crystal & symmetry & system & theory & remark & specific surface energy [J/m2] \\
\hline
rhombohedral GeTe & - & (01-15) facet & r2SCAN+D4 & - & 0.34 \\
Rh$_2$HfSi (rhodium hafnium silicide) & Fm-3m & (211) facet & r²SCAN & perhaps lowered by a distortion & 1.44 \\
Sn$_2$TeS & Pm & (010) facet & r2SCAN+rVV10 & - & 0.34 \\
Rb2CuTaTe4 & Fddd & (013) facet & r²SCAN & - & 0.15 \\